Computed values

With OFR2, we obtain for Au3V (Pm-3m, #221) (remark: doubtful) a density of states within about 0.4 eV of the Fermi level of 0.978 states/eV per atom. With PBEsol, we obtain for a neutral H interstitial in In5GaS8 (I-4) (28-atom cell) a density of states within about 0.4 eV of the Fermi level of 0.219 states/eV per atom. With HISS, we obtain for a neutral Ir vacancy (next to 12 Ir) in ZnIr7 (Fm-3m, #225) (32-atom cell) a density of states within about 0.4 eV of the Fermi level of 0.560 states/eV per atom. With r²SCAN+rVV10, we obtain for YIrAl4Si2 (P4/mmm) a density of states within about 0.4 eV of the Fermi level of 0.276 states/eV per atom. Calculations on substitutional Pb on the Sn site in SnCuHf (I4/mmm, #139) (1 in 10) with HSE06 yield a density of states within about 0.4 eV of the Fermi level of 0.274 states/eV per atom. Calculations on substitutional Si on the Ge site (site 3 of 4) in CuZr2Ge4 (Cmcm, #63) (6.25% Si) with HSE06 yield a density of states within about 0.4 eV of the Fermi level of 0.257 states/eV per atom. With PBEsol, we obtain for Ga8Ir4FeMn (C2/m, #12) a density of states within about 0.4 eV of the Fermi level of 0.481 states/eV per atom, a spin polarisation near the Fermi level of -40.22 %, a highest zone-centre vibration of the computed cell of 266.6 cm⁻¹, a largest spin moment on one atom of 3.203 μB and an energy of mixing from MnIr2Ga4 and FeIr2Ga4 in the R-3m structure of 0.121 meV/atom. Calculations on CoIrLaP2 (I-4m2, #119) with r2SCAN yield a density of states within about 0.4 eV of the Fermi level of 0.594 states/eV per atom. With PBEsol, we obtain for substitutional In on the Ru site in Sn2Ru (I4/mcm, #140) (1 in 8) a density of states within about 0.4 eV of the Fermi level of 0.508 states/eV per atom. With BEEF-vdW, we obtain for substitutional Pb on the Ti site in Ni4Ti3 (R-3, #148) (1 in 12) (remark: doubtful: the cells may differ in a second way, such as a distortion that only some of them made, so their differences needn't come from the stated change) a density of states within about 0.4 eV of the Fermi level of 0.798 states/eV per atom. With LDA, we obtain for In3Mg2 (R-3m, #166) a density of states within about 0.4 eV of the Fermi level of 0.373 states/eV per atom. Calculations on the neutral P self-interstitial in Rh2SrP2 (I4/mmm, #139) (25-atom cell) with r²SCAN-L yield a density of states within about 0.4 eV of the Fermi level of 0.638 states/eV per atom. Calculations on ordered ScTe0.5S0.5 (R3m, #160) with HSE06 (remark: doubtful: the average over energy may be far from the value at the Fermi level itself, and can even change the other way) yield a density of states within about 0.4 eV of the Fermi level of 0.278 states/eV per atom. With PBEsol, we obtain for GaCu2Hf2 (P4/mbm, #127) a density of states within about 0.4 eV of the Fermi level of 0.619 states/eV per atom. With PBEsol, we obtain for MgZrCo2 (Fm-3m) a density of states within about 0.4 eV of the Fermi level of 0.564 states/eV per atom. Calculations on InFe2Zr2 (P4/mbm, #127) with HSE06 (remark: doubtful: the cells may be in different spin or electronic states, so their differences needn't come from the stated change) yield a density of states within about 0.4 eV of the Fermi level of 0.553 states/eV per atom, a spin polarisation near the Fermi level of -5.36 % and a largest spin moment on one atom of 2.752 μB.